Calculated properties

OH-terminated α-cristobalite SiO2(101) with 4.9 OH nm⁻² as single silanols, reaction Si-O-H* + SiH(NMe2)3 → Si-O-SiH(NMe2)2* + HNMe2 (next cycle's ligand exchange; following O-H* + SiCl4 → O-SiCl3* + HCl and then O-SiCl3* + H2O → O-SiCl2(OH)* + HCl and then O-SiCl2(OH)* + H2O → O-SiCl(OH)2* + HCl and then O-SiCl(OH)2* + H2O → O-Si(OH)3* + HCl; the grafted Si is bonded to one O of the surface), lateral cell size 1.63 nm²
functional: r²SCAN+rVV10
highest occupied level of the slab (before the step, relative to vacuum): -7.95 eV
lowest unoccupied level of the slab (before the step, relative to vacuum): -1.39 eV
highest occupied level of the slab (after the step, with any gaseous product gone, relative to vacuum): -5.37 eV
lowest unoccupied level of the slab (after the step, with any gaseous product gone, relative to vacuum): -1.49 eV

rutile GeO2, clean (110) surface, ordered monolayer of the sulfonic acid C6H6O3S (R-SO3H → RSO3* + H*, R = phenyl, H* on a surface anion)
functional: BEEF-vdW on rev-vdW-DF2 geometries
remark: not checked against measurements; sensitive to the slab's thickness; a small difference, which magnifies errors; at one density or more, not every molecule is bonded to the surface; at one density or more, protons moved, so the layer isn't quite the equation's product
reaction energy per added molecule (on going from 3.74 to 4.20 per nm², negative if favourable): 0.7 eV

ruthenium (space group P6_3/mmc, hexagonal), ordered alloy with Cd substituting for 1 of 16 Ru atoms, charge-neutral Ru15Cd cell with P-6m2 symmetry, under [0001] uniaxial tensile stress, remaining stresses zero
functional: DFT-r2SCAN
remark: run without spin, though a magnetic state lies lower at the highest stress
true tensile stress (at 1% tensile strain): 4.64 GPa
true tensile stress (at 2.5% tensile strain): 11.1 GPa
true tensile stress (at 5% tensile strain): 20.1 GPa
true tensile stress (at 7.5% tensile strain): 26.1 GPa
true tensile stress (at 10% tensile strain): 28.7 GPa
true tensile stress (at 12.5% tensile strain): 29.8 GPa

gas-phase dissociative electron attachment e⁻ + GaPhCl2 → GaPhCl⁻ + Cl
functional: CCSD(T)//ωB97X-D3(BJ)
remark: not checked against measurements
thermochemical threshold energy at 0 K: 2.21 eV